First-principles data

Bi4Ba3O12 in Im-3m was studied in DFT (PBEsol), where its bulk modulus equals 117 GPa. Be10Mn4MgAs10 in C2/m was studied in DFT (r2SCAN), where its bulk modulus equals 84 GPa. Within DFT (r2SCAN), Nb3P in I-4 is found to have a bulk modulus of 205 GPa. ScBiCl6 in P-31c was studied in DFT (r2SCAN), where its bulk modulus equals 8 GPa. Within DFT (r2SCAN), Zn2Ge5N8 in Cmc2_1 is found to have a bulk modulus of 168 GPa. Within DFT (r2SCAN), Be3Ta in R-3m is found to have a bulk modulus of 170 GPa. PtCo3 in I4/mmm was studied in DFT (r2SCAN), where its bulk modulus equals 209 GPa. sulfur tetrafluoride (SF4) in Fdd2 was studied in r2SCAN+rVV10, where its bulk modulus equals 8 GPa.